Calculations on rutile TiO2 with 1 N for O and 1 F for O in 8 formula units (lowest arrangement found, stress-free, space group Cm, the ideal rutile cell's axes a ≤ b) with PBEsol (remark: not checked against measurements; the cell is polar, so this may be a frozen ferroelectric's response; undoped rutile TiO2 comes out much too soft; includes local shifts around the defects) yield an ionic polarization calculated from formal charges of 6.6 μC/cm². Calculations on perovskite KTaO3 ((001) film at -1% biaxial strain, space group P4mm, pseudocubic axes a ≤ b) with PBEsol (remark: not checked against measurements; functionals disagree on how polar it is; the cell is polar, so this may be a frozen ferroelectric's response; the soft mode is very sensitive to the pseudopotentials) yield an ionic polarization calculated from formal charges of 9.8 μC/cm².